| Compound | System | Theory | Remark | Distance from the emptied site to the nearest W (after relaxation) [Å] | Distance from the emptied site to the nearest Al (after relaxation) [Å] | Distance from the moved N to the nearest W (after relaxation) [Å] | Distance from the moved N to the nearest Si (after relaxation) [Å] |
|---|---|---|---|---|---|---|---|
| shorted metal-insulator-metal capacitor with WSi2(110) electrodes and a wurtzite AlN(0001) dielectric | 8 cation planes thick, tetragonal WSi2 strained to fit the film, abrupt single-domain model, polarized from bottom to top, with one N moved from the film's outermost layer into the electrode at the top interface, one per 75 Å², neutral cell | r2SCAN+rVV10 | not checked against measurements; an electrode reconstructed | 2.97 | 1.75 | 2.01 | 1.80 |